First-principles data

SiO$_2$(101) (α-cristobalite, 4.9 Si-H/nm²), reaction Si-H* + Hf(MeCp)2Me(OMe) → Si-Hf(MeCp)2(OMe)* + CH4 (Hf(MeCp)2Me(OMe) = methoxo(methyl)bis(methylcyclopentadienyl)hafnium), A = 1.63 nm² per cell; r2SCAN+rVV10; Hf–Si bond length of the newly formed bond in the product 2.75 Å
amorphous HfO$_2$ surface bearing 6.7 OH groups per nm², reaction Hf(NMe2)4 → HfC8H24N4(H)* (in which the surface's O-H bond parts, with what it took from the surface in brackets; Hf(NMe2)4 = tetrakis(dimethylamido)hafnium) at a full inhibitor layer of HCOOH (bound by HCOOH + OH* → CHO2* + H2O; 6.7 per nm²), less one molecule per cell,, A = 1.19 nm² per cell; r2SCAN+rVV10 (remark: an unconfirmed saddle; one patch of a glass that a learned potential made); q$_B$(reacting O, TS) from Bader charge analysis -1.30 e; q$_B$(reacting H, TS) from Bader charge analysis 0.59 e; q$_B$(reacting N, TS) from Bader charge analysis -1.25 e
clean Cu(111), reaction [C6H6N]* + AlCl3 → Cl* + [C6H6N]AlCl2 at a full inhibitor layer of aniline (bound by aniline → C6H6N* + ½ H2; 5.4 per nm²), less one molecule per cell,, lateral cell area 1.48 nm², under 10 Pa of gas; transition-state theory on r2SCAN+rVV10 (remark: not checked against measurements; a lower path may exist; with estimated vibrations); k$_B$ T² d ln k/dT for the reaction from the adsorbed state at 250 °C 1.09 eV; log10 of the prefactor of the reaction from the adsorbed state in s⁻¹ at 250 °C 13.1; log10 of the rate constant from the adsorbed state in s⁻¹ at 250 °C 2.6; base-10 logarithm of the reactive sticking coefficient, 250 °C -5.0
Ru(0001), with a full layer of H in fcc hollows, reaction MoOCl4 → MoOCl3* + Cl*, 1.01 nm² cell; RPBE//r2SCAN+rVV10 (remark: not checked against measurements); reaction energy with the products still adsorbed, referenced to the separated reactants 0.89 eV